Compound, Space group, System, Theory, Remark, Result, experiment
cubic IrCoAl₂ intermetallic, Fm-3m, under uniaxial strain of -1% in the [111] direction, PBE, -, density of electronic states g(E) within roughly 0.2 eV on either side of the Fermi level 0.386 states/eV per atom; average v_F 3.590 10⁵ m/s, -
cubic ordered In₀.₅Ga₀.₅, Pm-3m, -, r2SCAN, -, density of electronic states g(E) within roughly 0.2 eV on either side of the Fermi level 0.398 states/eV per atom; average v_F 14.97 10⁵ m/s, -
PtPd2NiGe2, P-4m2, -, LAK, -, density of electronic states g(E) within roughly 0.2 eV on either side of the Fermi level 0.174 states/eV per atom, -
hcp La, -, hexagonal close-packed starting structure, r2SCAN, -, density of electronic states g(E) within roughly 0.2 eV on either side of the Fermi level 1.911 states/eV per atom; average v_F 3.551 10⁵ m/s, -
trigonal Se₂Te₄Ti₃, P3m1, under uniaxial strain of +4.5% in the [11-20] direction, PBE+D3(BJ), -, density of electronic states g(E) within roughly 0.2 eV on either side of the Fermi level 0.445 states/eV per atom; elastic strain energy 11.23 meV per atom; applied uniaxial stress (σ > 0 for tension) 3.432 GPa, -
cubic ordered FeHg₀.₅Cd₀.₅, Fm-3m, -, AM05, not the ground state, density of electronic states g(E) within roughly 0.2 eV on either side of the Fermi level 2.108 states/eV per atom; average v_F 1.159 10⁵ m/s; highest spin moment of any atom 2.794 μB, -
hexagonal lead carbide (PbC₇), P-6m2, -, GFN1-xTB (tight binding), doubtful: it relaxed to a cell whose proportions differ from the given one's by over 8%, density of electronic states g(E) within roughly 0.2 eV on either side of the Fermi level 0.152 states/eV per atom, -
Sn2Pb3Si3, Pm, -, PBE, doubtful: it relaxed to a cell whose proportions differ from the given one's by over 8%, density of electronic states g(E) within roughly 0.2 eV on either side of the Fermi level 0.372 states/eV per atom, -
rhombohedral CCrNbSi, R3m, (0001)-plane biaxial strain: -1%, PBEsol, -, density of electronic states g(E) within roughly 0.2 eV on either side of the Fermi level 0.929 states/eV per atom; average v_F 2.639 10⁵ m/s; degree of spin polarisation around E_F -8.86 %; highest spin moment of any atom 0.225 μB; elastic strain energy 2.482 meV per atom; direction-averaged in-plane stress σ_ip (positive for tension) -3.018 GPa, -
CsCl-type AlRu, -, -, LDA, -, density of electronic states g(E) within roughly 0.2 eV on either side of the Fermi level 0.803 states/eV per atom; average v_F 5.517 10⁵ m/s, -
rhombohedral Au₄InAg intermetallic, R3, (0001)-plane biaxial strain: +1%, PBEsol, -, density of electronic states g(E) within roughly 0.2 eV on either side of the Fermi level 0.314 states/eV per atom; direction-averaged in-plane stress σ_ip (positive for tension) 1.818 GPa, -
orthorhombic ruthenium lead sulfide (RuPbS₄), Cmmm, under 2.5 GPa pressure, PBEsol, -, density of electronic states g(E) within roughly 0.2 eV on either side of the Fermi level 0.914 states/eV per atom, -
hexagonal Mn₃Ni₃P₂Sb, P-6, -, PBEsol, -, density of electronic states g(E) within roughly 0.2 eV on either side of the Fermi level 0.729 states/eV per atom; degree of spin polarisation around E_F -42.28 %; highest spin moment of any atom 2.482 μB, -
Sn3Ge2, P4/mbm, -, PBE, doubtful, density of electronic states g(E) within roughly 0.2 eV on either side of the Fermi level 0.520 states/eV per atom, -
Ru3Pt, Imm2, -, RPBE, -, density of electronic states g(E) within roughly 0.2 eV on either side of the Fermi level 1.109 states/eV per atom; average v_F 3.815 10⁵ m/s, -
B2 AuZn, Pm-3m, at 8 GPa, PBEsol, -, density of electronic states g(E) within roughly 0.2 eV on either side of the Fermi level 0.226 states/eV per atom; average v_F 14.86 10⁵ m/s; T_m 1142 K, "AuZn (β, CsCl type, Pm-3m) at ambient pressure: melting point = 751 °C"